Task: estimate the r²SCAN with half a core hole result for an O atom (of a hydroxyl; neighbours Ga at 1.88 Å (which has 4 O), In at 2.18 Å (5 O); H at 0.988 Å; 0.99 Å from the defect) at interstitial H (charge +1; as a hydroxyl; nearest metals Ga at 2.3 Å, In at 2.8 Å, In at 2.9 Å, In at 3.2 Å and In at 3.3 Å) in low-density a-InGaZnO4 (ρ = 5.53 g/cm³) (1 eV broadening, energy scale calibrated to ZnO's measured peak) (remark: not checked against measurements; a learned potential made the glass).
Answer: X-ray absorption cross-section σ at O K-edge peak 1 of 3 0.76 Mb, oxygen K-edge photoabsorption cross section at peak 2 of 3 1.24 Mb and O K-edge NEXAFS cross section at the 3rd of 3 maxima 1.21 Mb